At the r2SCAN meta-GGA level, Sc5Co2In4 (space group #55) shows a calculated electronic band gap of 0.00 eV.